hexagonal GaCu3Mg2 in P63/mmc, gallium-site tin, x_Sn = 25% by DFT (r2SCAN) (remark: doubtful) => electronic DOS in a window of about ±0.4 eV centered on the Fermi energy 0.269 states/eV per atom
tetragonal Al6CrTi in P4/mmm by PBEsol+DMFT => calculated band gap 0.00 eV
Cd3SnSe4 in I-42m, Pb substituting for Sn, 1 in 4 by DD-r2SCANH => calculated largest gap near E_F 1.787 eV, calculated E_LUMO − E_HOMO 1.787 eV
monoclinic AlGa3Zr3 in C2/m by DFT (PBEsol) => formation energy -0.65 eV atom⁻¹
rhombohedral Al3VZr2 in R-3m, neutral aluminum vacancy, 24 atoms per supercell, pure elements as reference by DFT (r2SCAN) => E_f 2.96 eV
Mg2HfZrN4 in P2/m, Li substituting for Mg (site 1 of 2), 1 in 8 by DFT (r2SCAN) => a-axis lattice constant 5.438 angstrom, b 3.199 angstrom, unit cell dimension c 5.545 angstrom, average nearest-neighbor distance at the 6-coordinate dopant site 2.317 angstrom, volume change per atom -0.004 %
rhombohedral Zr3Mg in R-3m by DFT (r2SCAN) => formation energy 0.05 eV atom⁻¹
orthorhombic CuPd6Fe2(010) slab in Fmmm, 10.9 Å thick film by optB88-vdW => electronic DOS in a window of about ±0.2 eV centered on the Fermi energy 0.830 states/eV per atom, spin polarization near the Fermi level -56.31 %, max. atomic spin moment m_s 3.234 μ_B
tetragonal Mo2W3Nb(110) slab in P4/mmm, 8.9 Å thick film by DFT (PBEsol) => surface energy per unit area 3.22 J m-2
monoclinic RbSiH3(010) slab in P21/m, 13.4 Å thick film by DFT (r2SCAN) => calculated min. direct gap 2.772 eV
trigonal Al3Ru6Ta2Ti in P-3m1, neutral ruthenium vacancy (next to 4 Al, 1 Ta and 3 Ti), 36-atom supercell by hybrid DFT (HSE06) => electronic DOS in a window of about ±0.4 eV centered on the Fermi energy 0.244 states/eV per atom
tetragonal Ca11Sr in P4/mmm by DFT-LDA => electronic DOS in a window of about ±0.4 eV centered on the Fermi energy 1.214 states/eV per atom
full-Heusler BiAuSr2 by HSE12s => calculated band gap 0.57 eV
rhombohedral AlBiO3, bismuth-site scandium, sublattice concentration 1/8 by TM => calculated largest gap near E_F 2.965 eV, calculated E_LUMO − E_HOMO 2.965 eV
Li2TiO3 in C2/c, (010) surface, 4.3 Å film by DFT (r2SCAN) => surface energy per unit area 2.52 J m-2
orthorhombic WTiB2 in Pmc21 by DFT (r2SCAN) => electronic DOS in a window of about ±0.4 eV centered on the Fermi energy 0.199 states/eV per atom